* Nb8W (space group I4/mmm): DFT-r2SCAN bulk modulus B_0 185 GPa